Calculated properties

Q: What does ωB97M-V/C-PCM//B3LYP-D4 give for the aqueous cleavage of the Sc-O bond of Sc(OH)F(H2O)-OSc(OH)2(H2O) (a cluster model of Sc2O3) by H2O2 (keeping its O-O bond) (3 further explicit waters, etchant at 1 mol/L, a path on which the metal first binds the new group) (remark: this method missed its lab check; the metal has fewer neighbors than in many solids, so may react far more easily than its film; the metal may hold too few waters; ωB97M-V's barriers on metals are below measured ones; forms with a further bridge, which can be much lower, were left out)?
A: The Gibbs energy barrier at 25 °C (largest rise from the reactants or any minimum reached first, even off the path) is 46.5 kJ/mol and the log10 of the Eyring rate per bond in s⁻¹ (25 °C, 1 mol/L of etchant) is 4.7.

Task: estimate the DFT-r2SCAN result for tungsten at the Σ13 (431)[1̄11] symmetric tilt boundary of face-centered cubic Cu (substituting for Cu 1.3 Å from the boundary plane, one solute atom per 0.98 nm²) (remark: this method missed its lab check).
Answer: segregation energy from a substitutional site in bulk Cu (negative if bound) -0.23 eV

Task: estimate the r2SCAN+rVV10 result for the reaction O-H* + O-SiH2Cl* → (O)2SiH2* + HCl (later ligand exchange; following O-H* + SiH2Cl2 → O-SiH2Cl* + HCl; the grafted Si is bonded to one O of the surface) on hydroxylated α-Al₂O₃(0001) with 15.3 bridging OH/nm² (1.37 nm² cell) (remark: not checked against measurements).
Answer: reaction energy (to the separated products, at the best site found) 0.76 eV

Q: What does HSE06-D3(BJ)//r2SCAN+rVV10 with a CCSD(T) cluster correction give for the reaction O-SiHCl2* + H2O → O-SiCl2(OH)* + H2 (co-reactant's ligand exchange; following O-H* + SiHCl3 → O-SiHCl2* + HCl; the grafted Si is bonded to one O of the surface) on α-cristobalite SiO2(101) with 4.9 single silanols per nm² (1.63 nm² cell) (remark: not checked against measurements)?
A: The adsorption energy before reaction (negative if bound) is -0.68 eV, the reaction energy (from the separated reactants to the separated products) is -1.16 eV, the reaction energy (from the separated reactants to the adsorbed products, before desorption) is -1.24 eV and the desorption energy of the gaseous product is 0.07 eV.

Task: estimate the DFT-r2SCAN result for an O atom (bonded to 1 In and 3 Zn; 3.44 Å from the defect) at interstitial H (charge -1; as a hydroxyl; nearest metals Zn at 2.3 Å, Zn at 2.5 Å, Zn at 2.7 Å, In at 2.7 Å and In at 2.7 Å) in amorphous In-Zn mixed oxide with a molar In-to-Zn ratio of 1:3 (remark: such values missed their lab check; a learned potential made the glass; it may ionize in a larger cell; metals trap two of the electrons, and in HSE06 such forms are almost never as stable as charge +1).
Answer: quadrupole coupling C_Q of ¹⁷O -1.39 MHz and field-gradient asymmetry η 0.33

Q: What does DD-PBE0 on HSE06 geometries give for a Ta dopant on a Zr site paired with a Sc dopant on a Zr site in monoclinic zirconia (No. 14) (charge +1, spin 1/2, about C1 symmetry, nucleus: O with 3 Zr at 2.06 to 2.16 Å, 2.75 Å from the atom with the most spin)?
A: The isotropic ¹⁷O hyperfine coupling a is -5.61 MHz, the axial ¹⁷O hyperfine coupling b (A∥ = a + 2b) is -6.81 MHz, the quadrupole coupling eQVzz/h of ¹⁷O is 0.70 MHz and the net spin on the atom (in its Voronoi cell) is 0.039 electrons.

Q: What does HISS + one-dimensional multiphonon theory with HSE06 coupling give for Sb on Hf's site in HfSiO4 (I41/amd) (net spin 0 μB at charge +1 and 1 μB at charge 0) (remark: one charge is never the lowest (negative U); from an extrapolated curve; other routes probably dominate; such values missed their lab check badly, and real capture can be far faster)?
A: The direct multiphonon capture cross-section at 300 K (electron capture at charge +1) is 3e-23 cm².

Q: What does optB88-vdW//rev-vdW-DF2 give for the TaF* → Ta* + F* elementary step on the (110) facet of Al₃Ta (Al termination, 9.3 C/nm² precoverage) (1.4 nm² cell) (remark: the same calculation in rev-vdW-DF2 missed its lab check on clean surfaces' barriers; the surface itself rearranges; the layer rearranges into a lower form than its reference; the layer has a lower arrangement that the search missed; the barrier may be too high, as the path starts above the reactants' lowest state; the saddle has no imaginary mode on a rigid slab; counts from the reactant's rearranged layer; the top may be too high, as its layer is in a higher form than the reactant's; the search may have missed a lower arrangement of the layer; may include a further rebuilding of the surface; the barrier may be too low, as DFT didn't follow the whole path)?
A: The reverse activation barrier from the separately adsorbed products is 2.30 eV.

Q: What does DFT-r2SCAN give for N substituting for O near the SiO₂/GaN interfaces on both polar faces (6.0 Å into the amorphous SiO2 from interface 2, the N face, (000-1), of GaN against SiO2, at a site bonded to 2 Si) (remark: one site in one model; includes a wider rearrangement of the stack; not converged with the cell's size; the same calculation in HSE06 missed its lab check)?
A: The effective correlation energy U (charge +1) is -1.35 eV.

Q: What does r2SCAN+rVV10 with PBEsol's Born charges and ε∞ give for (Na, Ta) co-substituted perovskite CaTiO₃ (1 Na on Ca sites and 1 Ta on Ti sites per 8 formula units) (one quasi-random cell, stress-free, space group P1, pseudocubic axes a ≤ b ≤ c, single domain at 0 K and fixed strain) (remark: this method missed its lab check; the perovskite cell's tilts and polarity may come from its cation order; a very soft mode makes the permittivity uncertain along one axis; the cell is polar, so this may be a frozen ferroelectric's response; its force constants are noisier than usual; r2SCAN+rVV10 overestimates undoped CaTiO3's permittivity)?
A: The mean static permittivity is 222, the static permittivity along a is 154, the static permittivity along b is 432 and the static permittivity along c is 80.6.

Task: estimate the transition-state theory on r2SCAN+rVV10 result for the reaction Si-O + HCl → Si-Cl + H-O of one molecule with one Si-O bond in Si₃₀B₈O₇₂ model of borosilicate glass with four B for every 15 Si (at one 1.62 Å bond picked as typical, with the attacked Si bonded to 4 O, and the leaving O to 2 Si at an angle of 151° to the bond) (remark: not checked against measurements; the glass is a bond-switching model; rough, as the saddle's unstable mode wasn't resolved; no tunnelling or back reaction).
Answer: log10 of the prefactor in s⁻¹ (including the zero-point term, 25 °C) 10.8, log10 of the rate constant in s⁻¹ (once the molecule is beside the bond, 400 °C) -3.9, log10 of the rate per bond in s⁻¹ (in equilibrium with the gas at 1 bar, 400 °C) -7.2, log10 of the prefactor in s⁻¹ (including the zero-point term, 400 °C) 10.9, log10 of the rate constant in s⁻¹ (once the molecule is beside the bond, 900 °C) 2.4 and log10 of the rate per bond in s⁻¹ (in equilibrium with the gas at 1 bar, 900 °C) -2.0

Task: estimate the r2SCAN+rVV10//rev-vdW-DF2 result for SiClN(CH₃)₂(ads) → N(CH₃)₂(ads) + SiCl(ads) on HfSi(210) (Si termination, cell axes b < c < a) (remark: not checked against measurements).
Answer: reaction energy (each species adsorbed separately) 0.64 eV